Calculated properties

formula, symmetry, system, theory, result
Al2Ga2N2PAs, Amm2, 1 + 1 superlattice, r²SCAN, density of states within about 0.4 eV of the Fermi level 0.069 states/eV per atom
LuNi2Sb, P63/mmc, -, GGA-PBEsol, density of states within about 0.4 eV of the Fermi level 0.594 states/eV per atom
BaGaGePtSn, "Amm2, orthorhombic", 2 + 2 superlattice, r²SCAN, density of states within about 0.4 eV of the Fermi level 0.343 states/eV per atom
CoFe₂Mn, "P4/mmm, tetragonal", 3 + 3 superlattice, GGA-PBEsol, density of states within about 0.4 eV of the Fermi level 1.127 states/eV per atom; spin polarisation near the Fermi level 5.13 %; largest spin moment on one atom 2.683 μB
Cu3Ag3Al2, Pmm2, 1 + 1 superlattice, WC, density of states within about 0.4 eV of the Fermi level 0.312 states/eV per atom
Al₂InSb₄Sc, "P3m1, trigonal", 2 + 2 superlattice, r²SCAN, density of states within about 0.4 eV of the Fermi level 0.263 states/eV per atom
Mn2FePb3, Cmmm, -, r²SCAN, density of states within about 0.4 eV of the Fermi level 0.538 states/eV per atom; spin polarisation near the Fermi level -11.65 %; largest spin moment on one atom 3.393 μB
Eu₂Ir₃Pt, "R3̄m, rhombohedral", -, LDA (VWN), density of states within about 0.4 eV of the Fermi level 2.447 states/eV per atom; spin polarisation near the Fermi level 76.31 %; largest spin moment on one atom 6.554 μB